First-principles data

Br6Cl2MnNa6 in Fm-3m
functional: r2SCAN+U+rVV10
electron effective mass: 3.90 mₑ

C22H22Cl2S2 in P-1
functional: r2SCAN+rVV10
electron effective mass: 3.70 mₑ

EuLiO2 in Pnma
functional: r²SCAN
electron effective mass: 6.30 mₑ

S4TaY in C2/c
functional: r2SCAN+rVV10
electron effective mass: 1.00 mₑ

ZrNb6Cl18 in R-3
functional: r2SCAN+rVV10
electron effective mass: 5.40 mₑ

NaAgTiCl6 in P312
functional: r2SCAN+rVV10
electron effective mass: 5.90 mₑ

Ca2Cl7Rb3 in I4/mmm
functional: r2SCAN+rVV10
electron effective mass: 0.46 mₑ

BaCs2O7P2 in P21/c
functional: r²SCAN
electron effective mass: 0.50 mₑ

alpha-CoV2O6 in C2/m
functional: r2SCAN+U
electron effective mass: 5.60 mₑ

HgI4Na4 in I4/m
functional: r2SCAN+rVV10
electron effective mass: 1.30 mₑ

BaF6GaLi in P312
functional: r²SCAN
electron effective mass: 0.58 mₑ

Ce2N4Pu in Pbam
functional: r²SCAN
electron effective mass: 6.70 mₑ